Simulation summary

| compound | symmetry | theory | lowest optical phonon at the zone centre (negative if imaginary) [cm⁻¹] |
|---|---|---|---|
| strontium hafnium titanium oxide (Sr₂HfTiO₆) | Amm2, orthorhombic | SevenNet-0 (machine-learned potential) | 69.03 |
| CoRu | P2/m | MACE-MPA-0 (machine-learned potential) | 83.97 |
| niobium tantalum oxide (NbTa₂O₆) | P-3m1, trigonal | PBE | -212.4 |
| YIn2GaO6 | P-6m2 | PBE | 53.10 |